Simulation summary

We ran QSGW on ZrCaK2S4 (P2/m) and found that its theoretical band gap is 3.07 eV.
We ran hybrid DFT (HSE06) on Mo2VZr2 (R-3m) (lattice parameters set to Ti2VMo2 values) (remark: without LO-TO splitting) and found that its highest zone-center phonon frequency is 293 cm-1.
When NbPtSi2 (P4/nmm) is calculated with DFT-PBEsol, the lowest optical phonon at the zone centre (negative if imaginary) is 67.20 cm⁻¹.
We ran AM05 on ZnGa2S4 (P-42m) and found that its theoretical band gap is 2.10 eV.